Formula, System, Method, Remark, Initial-state part of BE(Ti 2p3/2) − BE(substrate Ti 2p3/2) [eV]
"chlorinated rutile TiO2(110), with 2.6 terminal Cl and 2.6 bridging Cl per nm²", "surface Ti atom (bonded to 5 O and Cl; 2.7 Å below the adsorbate-free surface's top heavy atom) beside reacted F2 (split into 2 × F (on Ti)), at a coverage of 0.87/nm²", r2SCAN ΔSCF on r2SCAN+rVV10 geometries, "its lab check passed, but had no case like this; the substrate's Ti line converged slowly; other products may be lower; less sure for a transition metal in a compound", -0.32